Calculated properties

| Compound | Space group | Case | Method | Remark | top zone-centre optical mode [cm-1] |
|---|---|---|---|---|---|
| Al2 B1 In1 N4 | #111 | +2.4% uniaxial strain along [001] | r²SCAN | without LO-TO splitting | 758 |
| As1 Cl1 Sr2 | #166 | - | AM05 | without LO-TO splitting | 165 |